DFT results

crystal  space group  theory  result
Ga$_2$AsPS$_6$Se$_2$  P1  HSE06  calculated electronic band gap 2.56 eV
MgHg$_2$Te$_3$  Imm2  B1WC  calculated electronic band gap 0.91 eV
HfCs$_2$Br$_6$  R-3m  r²SCAN  cell volume per atom 36.7 Å³ per atom
LaYO2F2  P4mm  r²SCAN+D3(BJ)  mean clamped-ion dielectric constant 3.319; mean long-wavelength refractive index 1.822; n$_e$ − n$_o$ -0.114